Simulation summary

r2SCAN+rVV10 predicts that KTl₂RuBr₆ [R-3] has an abs(m_spin) on Ru (SOC) of 0.75 μB.

r2SCAN+U predicts that NaCaFeAmO6 [F-43m] has an abs(m_spin) on Fe (SOC) of 3.78 μB, an abs(m_spin) on Am (SOC) of 3.23 μB and a net spin moment μ_S from a spin-orbit calculation of 7.84 μB per formula unit.